Calculations on the reaction AlH3(N(CH3)3)* → AlH3* + N(CH3)3* on Al-terminated θ-CuAl2(001) precovered with 21.9 Cu per nm² (supercell area of 1.46 nm²) with rev-vdW-DF2 (remark: this method missed its lab check on clean surfaces' barriers; the surface itself rearranges; the layer rearranges into a lower form than its reference; an adsorbed state may be short-lived; it may split as it lands; the layer has a lower arrangement that the search missed; counts from the reactant's rearranged layer; the layer is metastable) yield an intrinsic activation energy of the surface step, from the adsorbed reactant of 0.76 eV.
With r²SCAN+rVV10, we obtain for a tetragonal PbZr0.5Ti0.5O3(001) thin film (space group P4mm) with vanadium (001) top and bottom electrodes shorted together (16 cation planes thick, ending in (Zr,Ti)O2 below and PbO above, ordered alloy, bcc V strained to fit the film, single domain, polarized away from the top interface) (remark: not checked against measurements; the electrode is strained by up to 5.3%; an interface reacted; carriers spilled into the film in r2SCAN+rVV10, so barriers and fields reflect a pinned band edge, not the interface) a polarization perpendicular to the film for the geometry of its central layers, taken at zero electric field of 71.9 μC/cm2 and a D-field in the middle of the film of 69.2 μC/cm2.